Simulation summary

Sr2AuO2Br (No. 166), on the lattice of Sr2AgO2Br | r²SCAN+D4 | average high-frequency dielectric constant: 3.673 | direction-averaged n(0): 1.917 | signed birefringence (nε − nω): -0.001
LaYSn2 (Amm2) | optPBE-vdW | E_form: -0.77 eV atom⁻¹
In2Ga2AlAs3P2 (No. 8) | r²SCAN+D3(BJ) | conduction-band effective mass: 0.09 m_e
Zr2AlN (No. 12) | HSE06 | atomic volume: 16.2 Å³ per atom